First-principles data

DFT-r2SCAN run on CsKNaLuF6 (space group I-4) (remark: doubtful: the cell and its end members may not have kept one structure) finished: mixing energy relative to K2NaLuF6 and Cs2NaLuF6 in the I4/m structure = 11.35 meV atom⁻¹
DFT-HSE06 run on ZrIrGa5 (space group No. 123) finished: computed E_gap = 0.00 eV
DFT (LDA) run on FePtAl2 (space group No. 123) finished: min. optical phonon freq. at Γ (imag. as negative) = 137.4 cm⁻¹
DFT-HSE06 run on LiPd2Cu9 (space group No. 164) finished: D(E) averaged from about 0.4 eV below to about 0.4 eV above E_F = 0.218 states/eV per atom, Hill-averaged shear modulus G_H = 40.02 GPa, Hill-averaged Young's modulus = 107.8 GPa, frequency of the highest optical mode at Γ in the computed cell = 371.1 cm⁻¹, mixing energy relative to PdCu3 and LiCu3 in the Pm-3m structure = -14.06 meV atom⁻¹, VRH Poisson's ratio = 0.347